DFT results

Y2B2O4SeS (Cm, No. 8) by HSE06 -> mean distance from Se to its 5 nearest neighbours 2.928 Å, mean distance from S to its 5 nearest neighbours 2.875 Å
ordered InGaGeTe0.5Se2.5 (Amm2, No. 38) by PBEsol -> mean distance from Se to its 5 nearest neighbours 2.798 Å
Ba2La2O2Se3 (C2/m) by r2SCAN -> mean distance from Se to its 5 nearest neighbours 3.253 Å
YAgSe2 (C2/m, No. 12) by HSE06 -> mean distance from Se to its 5 nearest neighbours 2.808 Å
Ca6HfSe5S3 (Fmm2, No. 42) by r2SCAN -> mean distance from Se to its 5 nearest neighbours 2.891 Å